DFT results

B2 CoAl (Pm-3m), -1% uniaxial strain along [001]; optB86b-vdW (remark: doubtful); mean Fermi velocity: 2.895 10⁵ m/s
ε-zirconium dihydride; DFT (LDA) (remark: doubtful); mean Fermi velocity: 4.371 10⁵ m/s
D022 vanadium trialuminide; DFT (PBE); mean Fermi velocity: 2.107 10⁵ m/s
AlCu (P4/mmm); DFT (PBEsol) (remark: doubtful); mean Fermi velocity: 8.785 10⁵ m/s
barium monosilicide (BaSi) (Cmcm); DFT (r2SCAN) (remark: doubtful); mean Fermi velocity: 2.821 10⁵ m/s
LaIn$_3$ (Pm-3m), uniaxially strained by +1.5% along [110]; PBE+D3(BJ) (remark: doubtful); mean Fermi velocity: 5.779 10⁵ m/s
AuIn$_2$Sn (P-6m2); vdW-DF-cx (remark: doubtful); mean Fermi velocity: 10.35 10⁵ m/s
hcp zinc, +2.4% biaxial (0001) strain at constant perpendicular cell length; DFT (r2SCAN); mean Fermi velocity: 13.39 10⁵ m/s; Drude plasma energy (mean over directions): 9.067 eV; Drude plasma energy (in the basal plane): 7.979 eV; Drude plasma energy (along c): 10.92 eV; resistivity times mean free path, ρλ (mean over directions): 9.184 10⁻¹⁶ Ω m²; resistivity times mean free path, ρλ (in the basal plane): 10.93 10⁻¹⁶ Ω m²; vs measured: unstrained Zn (P63/mmc): plasma energy 10.01 eV, plasma energy 10 eV
CsCl-type ScCu, in the ScPt lattice; DFT (PBE) (remark: doubtful); mean Fermi velocity: 4.855 10⁵ m/s
LaPb$_3$ (Pm-3m); DFT (PBE) (remark: doubtful); mean Fermi velocity: 5.006 10⁵ m/s
TiAl3-type TaGa$_3$, +2.4% biaxial (001) strain at constant perpendicular cell length; DFT (PBEsol) (remark: doubtful); mean Fermi velocity: 3.692 10⁵ m/s
RuIr (P-6m2); WC (remark: doubtful); mean Fermi velocity: 5.564 10⁵ m/s
L11 silver antimony telluride; DFT (PBE); mean Fermi velocity: 7.329 10⁵ m/s
CsCl-type MgPd; DFT (PBEsol) (remark: doubtful); mean Fermi velocity: 6.105 10⁵ m/s
L12 AuCu3 (Pm-3m), at 8 GPa; DFT (LDA) (remark: doubtful); mean Fermi velocity: 8.454 10⁵ m/s
L10 NiCu (P4/mmm); DFT (PBE); mean Fermi velocity: 2.799 10⁵ m/s; Drude plasma energy (mean over directions): 5.646 eV; Drude plasma energy (in the basal plane): 5.908 eV; Drude plasma energy (along c): 5.083 eV; resistivity times mean free path, ρλ (mean over directions): 6.859 10⁻¹⁶ Ω m²; resistivity times mean free path, ρλ (in the basal plane): 6.060 10⁻¹⁶ Ω m²
RuCu2Al (F-43m); DFT (r2SCAN); mean Fermi velocity: 5.357 10⁵ m/s; Drude plasma energy (mean over directions): 4.808 eV; resistivity times mean free path, ρλ (mean over directions): 13.46 10⁻¹⁶ Ω m²
trinickel silicide (Ni$_3$Si) (Pm-3m), -2.4% strain along the [110] axis, no transverse cell relaxation; DFT (PBEsol); mean Fermi velocity: 1.723 10⁵ m/s; Drude plasma energy (mean over directions): 1.879 eV; resistivity times mean free path, ρλ (mean over directions): 24.16 10⁻¹⁶ Ω m²; energy relative to the unstrained cell: 8.441 meV/atom; uniaxial stress, positive in tension: -11.38 GPa
Ti$_2$CuAl (P4/mmm); DFT (r2SCAN) (remark: doubtful); mean Fermi velocity: 2.577 10⁵ m/s
L12 PdCu3 (Pm-3m); DFT (PBEsol) (remark: doubtful); mean Fermi velocity: 6.923 10⁵ m/s
B2 IrAl (Pm-3m); DFT (PBE); mean Fermi velocity: 4.606 10⁵ m/s; Drude plasma energy (mean over directions): 4.355 eV; resistivity times mean free path, ρλ (mean over directions): 23.26 10⁻¹⁶ Ω m²
Hf$_2$CuAl (Fm-3m); optB88-vdW; mean Fermi velocity: 2.905 10⁵ m/s
B2 TiOs (Pm-3m); DFT (LDA) (remark: doubtful); mean Fermi velocity: 7.279 10⁵ m/s
B2 PdCu, (001) in-plane biaxial strain of +1.2%; DFT (PBE); mean Fermi velocity: 3.690 10⁵ m/s; Drude plasma energy (mean over directions): 5.607 eV; Drude plasma energy (in the basal plane): 5.577 eV; Drude plasma energy (along c): 5.667 eV; resistivity times mean free path, ρλ (mean over directions): 9.875 10⁻¹⁶ Ω m²; resistivity times mean free path, ρλ (in the basal plane): 9.780 10⁻¹⁶ Ω m²